Calculations on ordered Ti0.5Zr0.5N in P-6m2, hexagonal (+3% biaxial strain in the (10-10) plane) with PET-OMat-S (machine-learned potential) yield an average volume per atom of 11 Å3/atom.